When the surface reaction CH₂CH₂CCCHCHC(ads) + O(ads) → CHCH₂CCCHCHC(ads) + OH(ads) on Ir(211) is calculated with harmonic transition-state theory on rev-vdW-DF2 (remark: this method missed its lab check on barriers), the base-10 logarithm of the per-site forward rate constant in s⁻¹ at 200 °C and unit coverages is -0.5, the base-10 logarithm of the per-site forward rate constant in s⁻¹ at 300 °C and unit coverages is 1.9, the base-10 logarithm of the per-site forward rate constant in s⁻¹ at 400 °C and unit coverages is 3.6 and the log10(k_rev/s⁻¹) at 300 °C, per site at unit coverages is 1.4.

We ran LDA on SnS-structured SnS in the monolayer limit (under +2% biaxial strain, relaxed from a polar initial structure) (remark: not checked against measurements) and found that its calculated band gap is 1.25 eV.